First-principles data

With r²SCAN, we obtain for the (011) surface plane of lead phosphide PbP (space group Pmma, no. 51) a surface energy of 0.31 J/m².
Calculations on the (103) surface plane of mercury zinc telluride HgZn3Te4 (space group I-42m, no. 121) with r2SCAN+rVV10 yield a surface energy of 0.51 J/m².
Calculations on the B1 H1 O1(012) surface (space group Pmmn, no. 59) with r2SCAN+rVV10 yield a surface energy of 0.16 J/m².
Calculations on the Ge5 N8 Zn2(100) surface (space group P-42m, no. 111) with r²SCAN yield a surface energy of 2.21 J/m².
With r²SCAN, we obtain for the As2 Br3 Zn4(201) surface (space group Pa-3, no. 205) a surface energy of 0.45 J/m².
Calculations on the (210) surface of HfCuSi (space group Pnma) with r²SCAN yield a surface energy of 1.83 J/m².
With r²SCAN, we obtain for the In2 Mg1 P4 Si1(102) surface (space group I-42m, no. 121) a surface energy of 0.80 J/m².
With r²SCAN, we obtain for the (112) surface plane of cesium silver fluoride CsAgF2 (space group P4/mmm, no. 123) (remark: may be polar) a surface energy of 0.59 J/m².
With r²SCAN, we obtain for the As4 Ge1 Si1 Zn2(211) surface (space group I-4, no. 82) a surface energy of 0.85 J/m².
Calculations on the C3 Hf6 N4(3-2-12) surface (space group R3, no. 146) with r²SCAN yield a surface energy of 1.56 J/m².
Calculations on the (20-23) surface of MoCrC2 (space group P-6m2) (no spin) with r²SCAN yield a surface energy of 3.31 J/m².
With r²SCAN, we obtain for the K1 N11 Si6 Th2(001) surface (space group P4bm, no. 100) (remark: may be polar) a surface energy of 1.92 J/m².